Q: What does transition-state theory on CCSD(T)//PBE0-D3(BJ) give for the gas-phase reaction Si(nPr)(OMe)3 + H2O → Si(OH)(OMe)3 + C3H8 (remark: not checked against measurements; the barrier from the reactants' complex may be much higher)?
A: The common logarithm of the pseudo-unimolecular rate constant in s⁻¹ at 200 °C with the co-reactant at 100 Pa is -18.3, the common logarithm of the pseudo-unimolecular rate constant in s⁻¹ at 300 °C with the co-reactant at 100 Pa is -14.9 and the common logarithm of the pseudo-unimolecular rate constant in s⁻¹ at 400 °C with the co-reactant at 100 Pa is -12.4.

Q: What does transition-state theory on ωB97M-V//PBE0-D3(BJ) give for the gas-phase reaction B(NEt2)3 + H2O → B(NEt2)2(OH) + HNEt2 (remark: not checked against measurements; the barrier from the reactants' complex may be much higher)?
A: The common logarithm of the pseudo-unimolecular rate constant in s⁻¹ at 200 °C with the co-reactant at 100 Pa is -8.8, the common logarithm of the pseudo-unimolecular rate constant in s⁻¹ at 300 °C with the co-reactant at 100 Pa is -6.7 and the common logarithm of the pseudo-unimolecular rate constant in s⁻¹ at 400 °C with the co-reactant at 100 Pa is -5.2.

Task: estimate the transition-state theory on ωB97M-V//PBE0-D3(BJ) result for the gas-phase reaction Ti(OiPr)4 + NH3 → Ti(NH2)(OiPr)3 + iPrOH (remark: not checked against measurements; the saddle lies below the separated products; the barrier from the reactants' complex may be much higher).
Answer: common logarithm of the pseudo-unimolecular rate constant in s⁻¹ at 200 °C with the co-reactant at 100 Pa -4.3, common logarithm of the pseudo-unimolecular rate constant in s⁻¹ at 300 °C with the co-reactant at 100 Pa -3.1 and common logarithm of the pseudo-unimolecular rate constant in s⁻¹ at 400 °C with the co-reactant at 100 Pa -2.3

Q: What does transition-state theory on r2SCAN-D4//PBE0-D3(BJ) give for the gas-phase reaction In(OMe)3 + H2O → In(OH)(OMe)2 + MeOH (remark: not checked against measurements; the saddle lies below the separated products; the reactants first form a complex; the barrier from the reactants' complex may be much higher; at the collision or kT/h limit)?
A: The common logarithm of the pseudo-unimolecular rate constant in s⁻¹ at 400 °C with the co-reactant at 100 Pa is 6.9.

Q: What does transition-state theory on ωB97M-V//PBE0-D3(BJ) give for the gas-phase reaction SiMe2(OMe)2 + HF → SiMeF(OMe)2 + CH4 (remark: not checked against measurements; the barrier from the reactants' complex may be much higher)?
A: The common logarithm of the pseudo-unimolecular rate constant in s⁻¹ at 200 °C with the co-reactant at 100 Pa is -12.0, the common logarithm of the pseudo-unimolecular rate constant in s⁻¹ at 300 °C with the co-reactant at 100 Pa is -9.5 and the common logarithm of the pseudo-unimolecular rate constant in s⁻¹ at 400 °C with the co-reactant at 100 Pa is -7.7.

Task: estimate the transition-state theory on ωB97M(2)//PBE0-D3(BJ) result for the gas-phase reaction Bi(OEt)3 + H2O → Bi(OH)(OEt)2 + EtOH (remark: not checked against measurements; the barrier from the reactants' complex may be much higher).
Answer: common logarithm of the pseudo-unimolecular rate constant in s⁻¹ at 200 °C with the co-reactant at 100 Pa -0.7, common logarithm of the pseudo-unimolecular rate constant in s⁻¹ at 300 °C with the co-reactant at 100 Pa -0.3 and common logarithm of the pseudo-unimolecular rate constant in s⁻¹ at 400 °C with the co-reactant at 100 Pa 0.0

Task: estimate the transition-state theory on ωB97M(2)//PBE0-D3(BJ) result for the gas-phase reaction PH3 + HF → PH2F + H2 (remark: not checked against measurements; the barrier from the reactants' complex may be much higher).
Answer: common logarithm of the pseudo-unimolecular rate constant in s⁻¹ at 200 °C with the co-reactant at 100 Pa -25.1, common logarithm of the pseudo-unimolecular rate constant in s⁻¹ at 300 °C with the co-reactant at 100 Pa -20.0 and common logarithm of the pseudo-unimolecular rate constant in s⁻¹ at 400 °C with the co-reactant at 100 Pa -16.4

Task: estimate the transition-state theory on ωB97M(2)//PBE0-D3(BJ) result for the gas-phase reaction MgH2 + NH3 → MgH(NH2) + H2 (remark: not checked against measurements; the barrier from the reactants' complex may be much higher).
Answer: common logarithm of the pseudo-unimolecular rate constant in s⁻¹ at 200 °C with the co-reactant at 100 Pa 2.1, common logarithm of the pseudo-unimolecular rate constant in s⁻¹ at 300 °C with the co-reactant at 100 Pa 2.5 and common logarithm of the pseudo-unimolecular rate constant in s⁻¹ at 400 °C with the co-reactant at 100 Pa 2.8